{"formula": "amorphous oxide with a metal composition of In:Ga:Zn = 2:1:2", "case": "In atom (neighbours O at 2.06, 2.11, 2.12, 2.14 and 2.18 Å; nearest metal Zn at 3.00 Å; 4.64 Å from the defect) at an O vacancy (charge +1; the missing O was bonded to 3 In and 1 Zn; nearest metals In at 2.0 Å, Zn at 2.1 Å, In at 2.2 Å, In at 2.6 Å and Zn at 3.6 Å)", "xc": "HSE06 on r2SCAN geometries", "remark": "not checked against measurements; a learned potential made the glass; this method's Ga and In couplings were 30 to 70% too small in two measured radicals; the isotropic part lacks core polarization; this form is never the stable one in HSE06", "isotropic ¹¹⁵In hyperfine coupling [MHz]": 82.0, "principal ¹¹⁵In hyperfine value (smallest in size) [MHz]": 77.8, "principal ¹¹⁵In hyperfine value (middle in size) [MHz]": 78.0, "principal ¹¹⁵In hyperfine value (largest in size) [MHz]": 90.3}
{"formula": "bare Cu2O(111)", "case": "ordered monolayer of the phosphonic acid C11H26NO3P (R-PO(OH)2 → RPO3H* + H*, R = 11-aminoundecyl, H* on a surface anion)", "xc": "BEEF-vdW on rev-vdW-DF2 geometries", "remark": "not checked against measurements; a non-stoichiometric surface may be more stable; a small difference, which magnifies errors; at one density or more, not every molecule is bonded to the surface; at one density or more, protons moved, so the layer isn't quite the equation's product; at one density or more, includes a rearrangement of the surface", "reaction energy per added molecule (on going from 3.23 to 4.84 per nm², negative if favourable) [eV]": -1.0}